Calculated properties

Tb2Pd3CuP4 (space group C222) / r2SCAN / crystal density 8.48 g/cm^3 / energy relative to competing phases 46 meV atom⁻¹ / total DOS at the Fermi energy 0.21 per eV per atom
β-TeI (space group C2/m) / r2SCAN+rVV10 with independent particles and G0W0's gap, at long wavelengths / IPA birefringence Δn(0) in the static limit 0.525 / index of refraction n(λ → ∞) at the independent-particle level 3.38